DFT results

According to GLLB-SC, PbSnSSe [Cm] has a reciprocal of the direction-averaged inverse hole effective mass of 0.323 m0.

At the PBEsol level, Cd<sub>3</sub>MgSe<sub>2</sub>S<sub>2</sub> [R3m] (periodic 4/4 multilayer) shows a reciprocal of the direction-averaged inverse hole effective mass of 0.321 m0.